Computed values

According to r²SCAN+SOC, AgAu3(1 0 0) [I4/mmm] (4.1 Å film) (remark: doubtful: it includes the strain energy of another functional's geometry) has a surface energy σ of 1.12 J/m^2.

According to r²SCAN, PdZn3Pu2 [R-3m] (remark: not the ground state; doubtful: it includes the strain energy of another functional's geometry) has a formation energy per atom of -0.42 eV atom⁻¹.